Computed values

With LDA, we obtain for rock-salt ScAs [Fm-3m] (remark: without LO-TO splitting) an ω<sub>max</sub>(Γ) of 258 cm^-1. With LDA, we obtain for a sheet of tin bismuth telluride (SnBi<sub>2</sub>Te<sub>4</sub>) (remark: without LO-TO splitting) an ω<sub>max</sub>(Γ) of 148 cm^-1.